Calculated properties

Task: estimate the DFT-r2SCAN result for CuNiO3 [P21/m].
Answer: maximum local magnetic moment 0.55 μ_B, saturation magnetisation μ_0M_s 0.00 T and energy advantage of parallel spin alignment over the best alternative arrangement -17 meV per magnetic atom